Computed values

According to GGA-PBEsol, ThCr2Si2-type SrCo2Si2 (space group I4/mmm) has a bulk modulus of 89 GPa, a shear modulus of 69 GPa and a Young's modulus of 165 GPa.